DFT results

Rb2PdF6 [Fm-3m, no. 225], H interstitial / r2SCAN with HSE06 band edges / number of unpaired electrons (q = +1) 0.00 / number of unpaired electrons (q = 0) 1 / number of unpaired electrons (q = -1) 2
SrZnO2 [Pnma], F on O's site, site 4c at 0.26 0.25 0.46 / r2SCAN with HSE06 band edges / number of unpaired electrons (q = +1) 0.00 / number of unpaired electrons (q = 0) 1 / number of unpaired electrons (q = -1) 0.00